Formula	Case	Method	Remark	Result
an extra In atom in amorphous Al2O3	charge +1, mean over cells	r²SCAN	not checked against measurements; a learned potential made the glass; a lower path may be missing	E_m for migration 10 Å away from the lowest-energy site 4.16 eV
amorphous In-Ga-Zn oxide (In:Ga:Zn = 1:2:1)	O atom (of those within 4 Å) whose 1s level changes most at an O vacancy (charge +2)	HSE06 on r2SCAN geometries	such values missed their lab check; a learned potential made the glass; some sites include a lasting rearrangement of the glass	¹⁷O NMR quadrupolar coupling magnitude abs(C_Q), averaged over 16 sites 4.23 MHz; smallest absolute ¹⁷O quadrupole coupling constant C_Q among 16 sites 1.79 MHz; maximum magnitude of the ¹⁷O quadrupolar coupling constant C_Q over 16 sites 6.08 MHz; ¹⁷O C_Q magnitude std. dev. (1σ, 16 sites) 1.41 MHz
gas-phase dissociative electron attachment e⁻ + SeH(OEt) → Se(OEt) + H⁻	-	CCSD(T)//ωB97X-D3(BJ)	not checked against measurements	thermochemical threshold at 0 K 2.26 eV
reaction PH2(CH=CH2)(g) + e⁻ → PH2⁻(g) + C2H3(g)	-	PBE0-D3(BJ)//ωB97X-D3(BJ)	not checked against measurements	thermochemical threshold at 0 K 2.22 eV
N2O adsorbed on AlN(0001), with NH2 on three in four of the top Al atoms and NH3 on the rest	coverage 1.00 per nm², intact	RPBE-D3//r2SCAN+rVV10	not checked against measurements; the slab has an unscreened polarization field	electronic adsorption energy ΔE_ads, exothermic negative -0.19 eV
amorphous Al2O3 with 7.2 OH/nm²	reaction [C4H10O3P]* + Mo(PhEt)2 → [C4H10O3P]Mo(PhEt)* + PhEt (Mo(PhEt)2 = bis(ethylbenzene)molybdenum) at a full inhibitor layer of butylphosphonic acid (bound by BuPO3H2 + OH* → PC4H10O3* + H2O; 5.4 per nm²), less one molecule per cell,, 1.11 nm² slab cell, gas phase at 10 Pa	transition-state theory on optB88-vdW//r2SCAN+rVV10	not checked against measurements; crowded by its periodic images; from a constrained structure, not a true saddle; one patch of a glass that a learned potential made; the products lie above the transition state; the reference layer relaxed to a lower form; the slab has a lower form; with estimated vibrations	Arrhenius E_a of the reaction from the adsorbed state at 250 °C 2.54 eV; log k (base 10, k in s⁻¹) for the surface reaction from the adsorbed state at 250 °C -12.3
amorphous MoO3 with 4.1 OH per nm² (a model of molybdenum's native oxide)	butylphosphonic acid adsorbed, 1.46 nm² cell	transition-state theory on r2SCAN+rVV10	not checked against measurements; one patch of a glass that a learned potential made	Arrhenius activation energy for molecular desorption (250 °C) 1.74 eV; log10 of the desorption prefactor of the molecularly adsorbed species in s⁻¹ at 250 °C 20.1; log10 of the rate constant for non-dissociative desorption in s⁻¹ at 150 °C -0.6; log10 of the rate constant for non-dissociative desorption in s⁻¹ at 250 °C 3.4; log10 of the rate constant for non-dissociative desorption in s⁻¹ at 350 °C 6.0; log10 of the rate constant for non-dissociative desorption in s⁻¹ at 450 °C 8.0
gas-phase dissociative electron attachment e⁻ + Ti(NEtMe)3 → Ti(NEtMe)2⁻ + NEtMe	-	B2GP-PLYP-D3(BJ)//ωB97X-D3(BJ)	not checked against measurements	thermochemical threshold at 0 K 3.47 eV
gaseous TiCl	name: titanium monochloride	ωB97M-V//ωB97X-D3(BJ)	-	first vertical ionization energy 6.96 eV
an extra Rh atom in amorphous Al2O3	charge +2, Fermi level at mid-gap, mean over cells' lowest sites	r2SCAN+rVV10 on r2SCAN geometries	not checked against measurements; a learned potential made the glass	dissolution energy relative to bulk Rh 3.56 eV; dissolution energy with respect to a free Rh atom -2.22 eV
reaction in which aqueous H2O2 retains its O–O bond while splitting the Ti–N bond of a Ti(OH)3-NHTi(OH)3 cluster mimicking an oxidized titanium nitride surface	3 additional explicit waters, etchant concentration 1 mol/L, via initial coordination of the entering group to the metal	PBE0-D3(BJ)/SMD//B3LYP-D4	this method missed its lab check; the change with temperature is unreliable; the metal has fewer neighbors than in many solids, so may react far more easily than its film; the metal may hold too few waters; ωB97M-V's barriers on metals are below measured ones; forms with a further bridge, which can be much lower, were left out	lg(k/s⁻¹) per bond from Eyring theory at 80 °C and c(etchant) = 1 mol/L 7.6
the reaction AlH3F* → AlH3* + F* on Al/Ir-terminated IrAl(110)	-	rev-vdW-DF2	this method missed its lab check	activation energy (E_a) relative to the adsorbed reactant state 1.29 eV
gas-phase dissociative ionization e⁻ + HfCl3(NEtMe) → HfCl3⁺ + NEtMe + 2 e⁻	-	ωB97M-V//ωB97X-D3(BJ)	not checked against measurements	thermochemical threshold at 0 K 12.00 eV
conversion of adsorbed RuO3(OH) and adsorbed hydrogen into adsorbed RuO3 and adsorbed H2O on Ru(0001)	-	harmonic transition-state theory on optB88-vdW//rev-vdW-DF2	the same calculation in rev-vdW-DF2 missed its lab check on barriers; a lower path, on which other bonds change too, may exist	log10 of the site-normalized forward rate constant in s⁻¹ at unit coverages, 200 °C -1.6; log10 of the site-normalized forward rate constant in s⁻¹ at unit coverages, 300 °C 1.2; log10 of the site-normalized forward rate constant in s⁻¹ at unit coverages, 400 °C 3.2; log₁₀(k_−1/s⁻¹), reverse step, per site with θ = 1 for each reacting adsorbate, T = 300 °C 1.3
polar orthorhombic (Pca21) ZrO2 with Ce on 12.5% of the cation sites	(111) film at -2% biaxial strain, one quasi-random Zr28Ce4O64 cell, single domain, axis 1 the long one and 3 along the polarization as counted from fluorite	LDA	not checked against measurements	stiffness tensor element c44 74 GPa; stiffness tensor element c55 81 GPa; stiffness tensor element c66 118 GPa
the reaction CH2OH* → CH2* + OH* on Al-terminated Al3Ta(110)	-	RPBE//rev-vdW-DF2	not checked against measurements	ΔE_r (each adsorbed species calculated separately) -1.32 eV